Calculated properties

With PBEsol ΔSCF on r2SCAN+rVV10 geometries, we obtain for a surface Pt atom (bonded to 9 Pt, and to Ta of the adsorbate; 0.1 Å above the adsorbate-free surface's top heavy atom; one of 2 alike) beside the adsorbed product of the step TaCl5 → TaCl4* + Cl* on pristine Pt(111) (adsorption density 0.94 nm⁻²) (remark: its lab check passed, but had no case like this; the program warned about the relaxation's electronic state; the product may have lower forms) a core-level Pt 4f7/2 binding energy (from the Fermi level, calibrated to one measured line) of 71.18 eV and a core-level Pt 4f7/2 binding-energy shift (relative to the substrate's own line) of 0.12 eV.